Within r²SCAN+rVV10 with HSE06 band edges, fcc Au(111) on top of hexagonal TlInS$_{2}$(0001) (remark: this method failed a lab check: a barrier's change between two metals on one substrate) is found to have a φ$_{Bn}$ of 0.310 eV and a φ$_{Bp}$ of 0.473 eV.
Within r²SCAN+rVV10 with HSE06 band edges, hexagonal Co(0001) on top of rock-salt MgO(100) (remark: this method failed a lab check: a barrier's change between two metals on one substrate) is found to have a φ$_{Bn}$ of 3.56 eV and a φ$_{Bp}$ of 3.13 eV.
the ReSi/Si(111) interface was studied in r²SCAN with HSE06 band edges, where its φ$_{Bn}$ equals 0.395 eV and its φ$_{Bp}$ equals 0.724 eV.
the V(100)/single-layer SnS$_{2}$ contact was studied in r²SCAN+rVV10 with HSE06 band edges (remark: the sheet didn't stay whole; this method failed a lab check: a barrier's change between two contacts, against spectra), where its φ$_{Bn}$ equals 0.772 eV and its φ$_{Bp}$ equals 1.69 eV.
P42/mnm RuO2(110) on P41212 SiO2(001) was studied in r²SCAN+rVV10 with HSE06 band edges (remark: this method failed a lab check: a barrier's change between two metals on one substrate), where its φ$_{Bn}$ equals 4.70 eV and its φ$_{Bp}$ equals 2.85 eV.
Fm-3m Au(111) on R-3 BiI3(0001) was studied in r²SCAN+rVV10 with HSE06 band edges (remark: this method failed a lab check: a barrier's change between two metals on one substrate), where its φ$_{Bn}$ equals -0.0939 eV and its φ$_{Bp}$ equals 2.10 eV.
Within r²SCAN+rVV10 with HSE06 band edges, fcc Cu(111) on top of rhombohedral NiTiO$_{3}$(0001) (remark: this method failed a lab check: a barrier's change between two metals on one substrate) is found to have a φ$_{Bn}$ of 1.31 eV and a φ$_{Bp}$ of 2.86 eV.
Within r²SCAN+rVV10 with HSE06 band edges, I4/mmm ZrH2(112) on Pca21 ZrO2(100) (remark: this method failed a lab check: a barrier's change between two metals on one substrate) is found to have a φ$_{Bn}$ of 1.04 eV and a φ$_{Bp}$ of 4.46 eV.